DFT results

| crystal | system | method | remark | result |
|---|---|---|---|---|
| clean TiN(100) | reaction [C5H7O2]* + Ru(cymene)(chd) → [C5H7O2]Ru(cymene)* + chd (Ru(cymene)(chd) = (1,3-cyclohexadiene)(p-cymene)ruthenium) at a full inhibitor layer of acetylacetone (enol) (bound by Hacac → C5H7O2* + ½ H2; 3.4 per nm²), A = 1.78 nm², P = 10 Pa | transition-state theory on optB88-vdW//r2SCAN+rVV10 | not checked against measurements; from a constrained structure, not a true saddle; its electronic state is in doubt; the final products' energy is unknown; with estimated vibrations | log10(r_net / s⁻¹) per site at 150 °C, competing reactions neglected -57.2; log10(r_net / s⁻¹) per site at 250 °C, competing reactions neglected -46.7; log10(r_net / s⁻¹) per site at 350 °C, competing reactions neglected -39.6 |
| amorphous HfO2 film surface with an areal OH density of 6.7/nm² | reaction HfCl4 → HfCl3* + Cl* at a full inhibitor layer of methanethiol (bound by MeSH + OH* → CH3S* + H2O; 3.3 per nm²), A = 1.19 nm², P = 10 Pa | transition-state theory on optB88-vdW//r2SCAN+rVV10 | not checked against measurements; from a constrained structure, not a true saddle; one patch of a glass that a learned potential made; the constraint may raise the top; the product can fall back, so it assumes a further step that takes 1 s; with estimated vibrations | log10(r_net / s⁻¹) per site at 150 °C, competing reactions neglected -2.8; log10(r_net / s⁻¹) per site at 250 °C, competing reactions neglected -2.4; log10(r_net / s⁻¹) per site at 350 °C, competing reactions neglected -3.9 |
| amorphous SiO2 film surface with an areal OH density of 4.1/nm² | reaction O-[C3H9Si]* + Ta(NtBu)(NMe2)3 → O-Ta(NtBu)(NMe2)2* + [C3H9Si]NMe2 (Ta(NtBu)(NMe2)3 = (tert-butylimido)tris(dimethylamido)tantalum) at a full inhibitor layer of (dimethylamino)trimethylsilane (bound by SiMe3(NMe2) + H* → SiC3H9* + C2H7N; 2.8 per nm²), A = 1.45 nm², P = 10 Pa | transition-state theory on HSE06-D3(BJ)//r2SCAN+rVV10 | not checked against measurements; from a constrained structure, not a true saddle; one patch of a glass that a learned potential made; the slab has a lower form; with estimated vibrations | log10(r_net / s⁻¹) per site at 150 °C, competing reactions neglected -29.8; log10(r_net / s⁻¹) per site at 250 °C, competing reactions neglected -24.9; log10(r_net / s⁻¹) per site at 350 °C, competing reactions neglected -21.6 |
| clean (100) facet of Cu | reaction Hf(NMe2)4 → C8H23HfN4* + H* (by C-H scission; Hf(NMe2)4 = tetrakis(dimethylamido)hafnium) at a full inhibitor layer of aniline (bound by aniline → C6H6N* + ½ H2; 3.9 per nm²), A = 1.01 nm², P = 10 Pa | transition-state theory on r2SCAN+rVV10 | not checked against measurements; assumes that the H is carried off; with estimated vibrations | log10(r_net / s⁻¹) per site at 150 °C, competing reactions neglected -18.6; log10(r_net / s⁻¹) per site at 250 °C, competing reactions neglected -16.1; log10(r_net / s⁻¹) per site at 350 °C, competing reactions neglected -14.4 |
| clean (110) facet of W | reaction Y(MeCp)3 → C18H20Y* + H* (by C-H scission; Y(MeCp)3 = tris(methylcyclopentadienyl)yttrium) at a full inhibitor layer of aniline (bound by aniline → C6H6N* + ½ H2; 2.7 per nm²), A = 1.48 nm², P = 10 Pa | transition-state theory on rev-vdW-DF2//r2SCAN+rVV10 | not checked against measurements; assumes that the H is carried off; the inhibitors move aside, over an unknown barrier; with estimated vibrations | log10(r_net / s⁻¹) per site at 150 °C, competing reactions neglected -4.3; log10(r_net / s⁻¹) per site at 250 °C, competing reactions neglected -4.0; log10(r_net / s⁻¹) per site at 350 °C, competing reactions neglected -3.8 |
| clean (0001) facet of Ru | reaction AlH3(NMe3) → AlH2(NMe3)* + H* (AlH3(NMe3) = trihydrido(trimethylamine)aluminium) at a full inhibitor layer of (dimethylamino)trimethylsilane (bound by SiMe3(NMe2) → SiC5H14N* + ½ H2; 1.9 per nm²), less one molecule per cell,, A = 1.57 nm², P = 10 Pa | transition-state theory on r2SCAN+rVV10 | not checked against measurements; an unconfirmed saddle; assumes that the H is carried off; with estimated vibrations | log10(r_net / s⁻¹) per site at 150 °C, competing reactions neglected 4.4; log10(r_net / s⁻¹) per site at 250 °C, competing reactions neglected 4.4; log10(r_net / s⁻¹) per site at 350 °C, competing reactions neglected 4.3 |
| amorphous Ta2O5 film surface with an areal OH density of 4.7/nm² | reaction [C4H10O3P]* + Ru(tmm)(CO)3 → [C4H10O3P]Ru(tmm)(CO)2* + CO (Ru(tmm)(CO)3 = tricarbonyl(trimethylenemethane)ruthenium) at a full inhibitor layer of butylphosphonic acid (bound by BuPO3H2 + OH* → PC4H10O3* + H2O; 4.7 per nm²), A = 1.27 nm², P = 10 Pa | transition-state theory on rev-vdW-DF2//r2SCAN+rVV10 | not checked against measurements; a higher saddle may lie on the way; from a constrained structure, not a true saddle; one patch of a glass that a learned potential made; the separated products may be too high; the slab has a lower form; with estimated vibrations | log10(r_net / s⁻¹) per site at 150 °C, competing reactions neglected -31.4; log10(r_net / s⁻¹) per site at 250 °C, competing reactions neglected -25.6; log10(r_net / s⁻¹) per site at 350 °C, competing reactions neglected -21.6 |
| H-terminated Si(110) (one H per top-layer Si atom) | reaction Si-H* + HfCl4 → Si-HfCl3* + HCl, A = 1.25 nm², P = 10 Pa | transition-state theory on optB88-vdW//r2SCAN+rVV10 | r2SCAN+rVV10 missed its lab check on sticking probabilities; with estimated vibrations | log10(r_net / s⁻¹) per site at 150 °C, competing reactions neglected -20.7; log10(r_net / s⁻¹) per site at 250 °C, competing reactions neglected -16.8; log10(r_net / s⁻¹) per site at 350 °C, competing reactions neglected -14.1; log10(r_net / s⁻¹) per site at 450 °C, competing reactions neglected -12.2 |